Simulation summary

TiSi2 [No. 181] / DFT-PBE / calculated band gap 0.0 eV; vs observed: TiSi2 (face-centred orthorhombic, Fddd): band gap = 0 eV (a metal, no gap)
Li2MgTiO4 [Pmn21] / DFT-HSE06 / calculated band gap 6.7 eV
CsAgC4Cl2 [No. 6] / r2SCAN+rVV10 / calculated band gap 0.1 eV
NbON [P21/c] / DFT-HSE06 / calculated band gap 1.7 eV
gypsum (CaSO4·2H2O) / evGW0 / calculated band gap 10.1 eV
RhTe2I [No. 29] / PBE+D3 / calculated band gap 0.6 eV
CsHgIrF6 [No. 74] / DFT-r2SCAN / calculated band gap 1.0 eV
LiNbN2 [No. 15] / DFT-HSE06 / calculated band gap 1.2 eV
SrCu2GeS4 [No. 121] / DFT-r2SCAN / calculated band gap 1.1 eV; vs observed: SrCu2GeS4 (trigonal): band gap = 2.8 eV
SrMnO4 [No. 14] / r2SCAN+U / calculated band gap 0.2 eV
Hf4CuIn2 [No. 65] / DFT-r2SCAN / calculated band gap 0.0 eV
TbYCl6 [P-6] / vdW-DF-cx (remark: 4f levels left out) / calculated band gap 4.1 eV